DFT results

Task: estimate the ωB97X-D3(BJ) result for gaseous N2H (name: diazenyl radical) (remark: the neutral has a lower form).
Answer: Hirshfeld atomic charge of the N with no bonds to H -0.08 e, Hirshfeld charge summed over the atoms of the NH moiety 0.08 e, Hirshfeld-integrated spin density on the N atom without attached H 0.65 and Hirshfeld spin density on the NH group 0.35